We ran G0W0@ωB97X-D3(BJ)//ωB97X-D3(BJ) on gaseous MoHF4 (name: tetrafluorohydridomolybdenum) (remark: not checked against measurements) and found that its BE of occupied level 13 (levels counted from the highest, degeneracies grouped) is 18.6 eV, its BE of occupied level 14 (levels counted from the highest, degeneracies grouped) is 35.6 eV, its BE of occupied level 15 (levels counted from the highest, degeneracies grouped) is 36.4 eV, its BE of occupied level 16 (levels counted from the highest, degeneracies grouped) is 37.1 eV and its BE of occupied level 17 (levels counted from the highest, degeneracies grouped) is 37.8 eV.
When gaseous Se(OMe) (name: methoxoselenium) is calculated with G0W0@ωB97X-D3(BJ)//ωB97X-D3(BJ) (remark: not checked against measurements), the BE of occupied level 13 (levels counted from the highest, degeneracies grouped) is 23.5 eV and the BE of occupied level 14 (levels counted from the highest, degeneracies grouped) is 31.9 eV.
When gaseous Bi(vinyl)2 (name: divinylbismuth) is calculated with G0W0@ωB97X-D3(BJ)//ωB97X-D3(BJ) (remark: not checked against measurements), the BE of occupied level 13 (levels counted from the highest, degeneracies grouped) is 18.6 eV, the BE of occupied level 14 (levels counted from the highest, degeneracies grouped) is 18.6 eV, the BE of occupied level 15 (levels counted from the highest, degeneracies grouped) is 19.4 eV, the BE of occupied level 16 (levels counted from the highest, degeneracies grouped) is 19.7 eV and the BE of occupied level 17 (levels counted from the highest, degeneracies grouped) is 24.0 eV.
We ran G0W0@ωB97X-D3(BJ)//ωB97X-D3(BJ) on gaseous Ir(NMe2)2 (name: bis(dimethylamido)iridium) (remark: not checked against measurements) and found that its BE of occupied level 13 (levels counted from the highest, degeneracies grouped) is 15.1 eV, its BE of occupied level 14 (levels counted from the highest, degeneracies grouped) is 15.5 eV, its BE of occupied level 15 (levels counted from the highest, degeneracies grouped) is 15.6 eV, its BE of occupied level 16 (levels counted from the highest, degeneracies grouped) is 16.3 eV, its BE of occupied level 17 (levels counted from the highest, degeneracies grouped) is 19.9 eV and its BE of occupied level 18 (levels counted from the highest, degeneracies grouped) is 20.4 eV.
When gaseous InMeF (name: fluoro(methyl)indium) is calculated with G0W0@ωB97X-D3(BJ)//ωB97X-D3(BJ) (remark: not checked against measurements), the BE of occupied level 13 (levels counted from the highest, degeneracies grouped) is 33.6 eV.
We ran G0W0@ωB97X-D3(BJ)//ωB97X-D3(BJ) on gaseous W(NtBu)2(NMe2)2 (name: bis(tert-butylimido)bis(dimethylamido)tungsten (BTBMW)) (remark: not checked against measurements) and found that its BE of occupied level 13 (levels counted from the highest, degeneracies grouped) is 13.6 eV, its BE of occupied level 14 (levels counted from the highest, degeneracies grouped) is 14.8 eV, its BE of occupied level 15 (levels counted from the highest, degeneracies grouped) is 14.9 eV, its BE of occupied level 16 (levels counted from the highest, degeneracies grouped) is 15.2 eV, its BE of occupied level 17 (levels counted from the highest, degeneracies grouped) is 15.3 eV and its BE of occupied level 18 (levels counted from the highest, degeneracies grouped) is 15.6 eV.
When gaseous Mn(O2CH) (name: (formato)manganese) is calculated with G0W0@ωB97X-D3(BJ)//ωB97X-D3(BJ) (remark: not checked against measurements), the BE of occupied level 13 (levels counted from the highest, degeneracies grouped) is 17.1 eV, the BE of occupied level 14 (levels counted from the highest, degeneracies grouped) is 20.4 eV, the BE of occupied level 15 (levels counted from the highest, degeneracies grouped) is 30.5 eV and the BE of occupied level 16 (levels counted from the highest, degeneracies grouped) is 33.5 eV.
We ran G0W0@ωB97X-D3(BJ)//ωB97X-D3(BJ) on gaseous MoMeCl5 (name: pentachloro(methyl)molybdenum) (remark: not checked against measurements) and found that its BE of occupied level 13 (levels counted from the highest, degeneracies grouped) is 15.8 eV, its BE of occupied level 14 (levels counted from the highest, degeneracies grouped) is 23.1 eV, its BE of occupied level 15 (levels counted from the highest, degeneracies grouped) is 24.1 eV, its BE of occupied level 16 (levels counted from the highest, degeneracies grouped) is 25.1 eV and its BE of occupied level 17 (levels counted from the highest, degeneracies grouped) is 25.7 eV.
We ran G0W0@ωB97X-D3(BJ)//ωB97X-D3(BJ) on gaseous TaCl2(OEt) (name: dichloro(ethoxo)tantalum) (remark: not checked against measurements; spin-contaminated) and found that its BE of occupied level 13 (levels counted from the highest, degeneracies grouped) is 21.3 eV, its BE of occupied level 14 (levels counted from the highest, degeneracies grouped) is 24.8 eV, its BE of occupied level 15 (levels counted from the highest, degeneracies grouped) is 24.8 eV and its BE of occupied level 16 (levels counted from the highest, degeneracies grouped) is 31.4 eV.
We ran G0W0@ωB97X-D3(BJ)//ωB97X-D3(BJ) on gaseous InCl(OEt) (name: chloro(ethoxo)indium) (remark: not checked against measurements) and found that its BE of occupied level 13 (levels counted from the highest, degeneracies grouped) is 16.3 eV, its BE of occupied level 14 (levels counted from the highest, degeneracies grouped) is 20.3 eV, its BE of occupied level 15 (levels counted from the highest, degeneracies grouped) is 23.7 eV, its BE of occupied level 16 (levels counted from the highest, degeneracies grouped) is 23.8 eV, its BE of occupied level 17 (levels counted from the highest, degeneracies grouped) is 24.0 eV and its BE of occupied level 18 (levels counted from the highest, degeneracies grouped) is 25.2 eV.